DFT results

| formula | symmetry | functional | formation energy from the elements [eV atom⁻¹] |
|---|---|---|---|
| Ca$_{5}$VO$_{6}$ | C2/m, No. 12 | r2SCAN meta-GGA | -3.03 |